tetragonal Ti$_5$Rh$_4$Pt(110) slab (#123), 8.2 Å film
functional: r2SCAN+D3(BJ)
density of states N(E) averaged over approximately E$_F$ ± 0.2 eV: 0.998 states/eV per atom

tetragonal BaAuIn$_3$ (#107)
functional: r2SCAN+D3(BJ)
density of states N(E) averaged over approximately E$_F$ ± 0.2 eV: 0.377 states/eV per atom